Calculated properties

According to HSE06 hybrid DFT, a (201)-oriented monoclinic Pd2BaSe4 surface (P2_1/m, No. 11) (outermost layer 3 Se, subsurface BaPdSe, from the bulk band edges) has an EA of 4.47 eV.
According to HSE06 hybrid DFT, a (001)-oriented monoclinic TiUBaO6 surface (P2_1/c, No. 14) (outermost layer O, subsurface TiO, from the bulk band edges) has an EA of 3.25 eV.